| compound | symmetry | system | method | remark | result |
|---|---|---|---|---|---|
| Ba-doped SrTiO₃ perovskite (1 Ba replacing Sr per 4 f.u.) | - | (001) film at -1% biaxial strain, space group Cmm2, pseudocubic axes a ≤ b | DFT-LDA | the same calculation in PBEsol on the r2SCAN+rVV10 structure missed its lab check; for one orientation of the dopants | electronic dielectric constant along a 6.39; high-frequency dielectric constant along b 6.37; optical dielectric constant along the c axis 6.05 |
| gaseous NF2Br | - | name: bromodifluoroamine | ωB97M-V//ωB97X-D3(BJ) | - | bromine 4p content of the orbital vacated by vertical electron removal 60 %; nitrogen 2p content of the orbital vacated by vertical electron removal 20 %; fluorine 2p content of the orbital vacated by vertical electron removal 12 %; nitrogen 2s content of the orbital vacated by vertical electron removal 7 %; RMS radius of the vertically ionized orbital 1.6 Å |
| zircon-type HfSiO₄ | - | interstitial molybdenum, with the pure elements as reservoirs | HSE06 hybrid DFT | a lower state may be missing; a hybrid suits this metal reservoir poorly; not checked against measurements | formation energy at the VBM for charge state 0 7.74 eV; formation energy at the VBM for charge state -2 19.14 eV; formation energy at the VBM for charge state -4 31.86 eV |
| the reaction IrF* → Ir* + F* on Ir(211) precovered with 7.3 CO per nm² | - | 1.09 nm² cell | rev-vdW-DF2 | the layer has a lower arrangement that the search missed | Ir-F bond length in the transition state (breaking bond) 2.68 Å; magnitude of the TS imaginary frequency with the slab atoms held fixed 93 cm-1; net Bader charge of the adsorbate at the transition state -0.50 e; E_ZPE(TS) − E_ZPE(IS) -0.01 eV |
| WCl₆ on F-terminated monoclinic HfO₂(-111), 18.3 F per nm² | - | coverage 0.76 per nm², intact | r2SCAN+rVV10 | the surface is metastable, as it has a lower form | distortion energy of the surface on adsorption 0.03 eV; distortion energy of the adsorbate, E_dist,ads 0.01 eV; adsorbate-slab interaction energy, excluding deformation energies -0.57 eV; E_ads,nl (nonlocal dispersion part of the adsorption energy) -0.42 eV |
| Zr₂PdSb₃ | P-4m2, #115 | r2SCAN structure | PBEsol + Boltzmann transport with a constant mean free path | the same calculation in r2SCAN missed its lab check; so anisotropic that a polycrystal's value can lie far from the mean | single-band carrier concentration at 295 K from the absolute value of the mean R_H 1.76 ×10²² cm⁻³; μ_Hall/ℓ (T = 295 K, MFP ℓ in nm) 1.82 cm²/Vs |
| Si(111):H (one H per top-layer Si) | - | reaction Si-H* + AlCl3 → Si-AlCl2* + HCl (ligand exchange on a hydrogen-ended surface), 1.15 nm² cell | transition-state theory on rev-vdW-DF2//r2SCAN+rVV10 | not checked against measurements | lg(k/s⁻¹) for passage over the barrier from the adsorbed state at 300 °C 0.5; lg(k/s⁻¹) for passage over the barrier from the adsorbed state at 400 °C 2.3 |
| InGaZnO₄ (amorphous) | - | Ga atom (neighbours O at 1.85, 1.85 and 1.87 Å; H at 1.61 Å; nearest metal Zn at 2.93 Å; 1.61 Å from the defect) at an O vacancy holding one H (charge -1; as H on metal; the missing O was bonded to 1 Ga and 2 Zn; nearest metals Ga at 1.7 Å, Zn at 1.9 Å, Zn at 2.1 Å, Ga at 3.2 Å and Ga at 3.6 Å) | HSE06 on r2SCAN geometries | such values missed their lab check; a learned potential made the glass; it may ionize in a larger cell; metals trap two of the electrons, and in HSE06 such forms are almost never as stable as charge +1 | ⁷¹Ga quadrupole coupling constant (C_Q) -8.8 MHz; η (EFG) 0.56 |
| bare Ru(0001) surface | - | (1-ethyl-1,4-cyclohexadiene)(ethylbenzene)ruthenium adsorbed on a full inhibitor layer of pyridine (bound by pyridine → pyridine*; 2.5 per nm²), 1.57 nm² cell | transition-state theory on rev-vdW-DF2//r2SCAN+rVV10 | not checked against measurements; with estimated vibrations | Arrhenius E_a for molecular desorption at 250 °C 0.79 eV; log10(k_des/s⁻¹) for molecular desorption at 150 °C 9.6; log10(k_des/s⁻¹) for molecular desorption at 250 °C 11.4; log10(k_des/s⁻¹) for molecular desorption at 350 °C 12.6 |
| Ta | Im-3m, #229 | V on Ta's site at the top of the slip by 1/2[1-11] on (110) | r2SCAN meta-GGA | not checked against measurements | E_seg at the site nearest the fault plane, negative for binding 0.012 eV; ΔE_seg (most favorable site near the fault, negative = segregation favored) 0.007 eV; change in fault energy per 1% of sites, estimated for a dilute random solid solution 1.0 mJ/m² |
| cubic PtBi₂ | - | r2SCAN structure | HSE06 hybrid DFT | without dispersion, so weakly bound layers or chains may lie too far apart | ⟨v_F⟩ 7.34 ×10⁵ m/s |
| clean Si(001)-(2×1) with one top-layer As neighbour that is not bonded to the reaction site, at the nearest like site | - | reaction GeH4(g) → GeH3* + H* (dissociative adsorption) at the two atoms of one dimer (bare Si and bare Si), 2.36 nm² cell | RPBE//r2SCAN+rVV10 | r2SCAN+rVV10 missed its lab check on barriers | activation barrier relative to the adsorbed state 0.35 eV; saddle-point energy relative to the separated reactants 0.34 eV; reverse barrier 2.20 eV |
| ZrC | Fm-3m | H trapped at a vacancy of C | PBEsol on rescaled r2SCAN geometries | not checked against measurements | log10 of the vacancy concentration per host atom required to trap 50% of the H at 100 °C -23.8; log10 of the vacancy concentration per host atom required to trap 50% of the H at 400 °C -13.1; log10 of the vacancy concentration per host atom required to trap 50% of the H at 800 °C -8.3 |
| gas-phase dissociative electron attachment e⁻ + TaEtCl3 → TaCl3 + C2H5⁻ | - | - | B2GP-PLYP-D3(BJ)//ωB97X-D3(BJ) | not checked against measurements; a ground state's spin is unsure | E_th (thermochemical, 0 K) 3.09 eV |
| InGaZnO₄ in the R3m structure with 25% Ti occupancy of the Zn positions (dopant density 3.1×10²¹ cm⁻³) | - | crystal with Ga and Zn in separate layers, periodic array of neutral dopants, at the undoped r2SCAN lattice, no spin-orbit coupling | HSE06 on r2SCAN geometries | not checked against measurements; dopant states pin the Fermi level, so the carrier count is an estimate; the valence band edge is ill-defined | mean energy of the third-lowest majority-spin Ti d level in the conduction band (above the valence band edge) 4.68 eV; bottom of the third-lowest majority-spin Ti d level in the conduction band (above the valence band edge) 4.59 eV; top of the third-lowest majority-spin Ti d level in the conduction band (above the valence band edge) 4.71 eV; filling of the third-lowest majority-spin Ti d level in the conduction band 2.0 %; share on Ti of the third-lowest majority-spin Ti d level in the conduction band 85 % |
| amorphous indium gallium oxide with an atomic In:Ga ratio of 1:1 | - | O atom (neighbours Ga at 1.93 Å (which has 4 O), In at 2.08 Å (5 O), In at 2.22 Å (6 O), In at 2.32 Å (6 O); 2.05 Å from the defect) at an O vacancy (charge +2; the missing O was bonded to 4 In; nearest metals In at 2.1 Å, In at 2.2 Å, In at 2.5 Å, In at 2.7 Å and Ga at 3.7 Å) | HSE06 ΔSCF on r2SCAN geometries | not checked against measurements; a learned potential made the glass; without the cell's charged background, about 0.2 eV higher per unit of positive charge | O 1s core-level binding energy shift relative to the O average in the defect-free film 0.54 eV |